Simulation summary

When SnSi5Ge6 [#6] (-1.6% uniaxial strain along [100]) is calculated with r2SCAN, the mean electron effective mass is 0.27 m_e. We ran PBE on TlCl [#225] (remark: doubtful) and found that its bulk modulus is 19 GPa. Measurements on TlCl (cubic, Pm-3m) find a bulk modulus of 23.56 GPa. We ran PBE+D3 on Ga3PAs2 [#8] (+2% uniaxial strain along [010], other dimensions held) and found that its calculated smallest direct gap is 0.428 eV. We ran PBEsol on PdNi6Cu2Sn3 [P-3m1] (-3% biaxial strain in the (0001) plane) and found that its volume is 12.6 Å³/atom.